Calculated properties

Formula; Space group; System; Method; Calculated band gap [eV]
GaAlSe3; Cc; on the lattice of GaAlS3; WC; 1.36
thortveitite-type Sc₂Ge₂O₇; -; -; DFT-r2SCAN; 5.07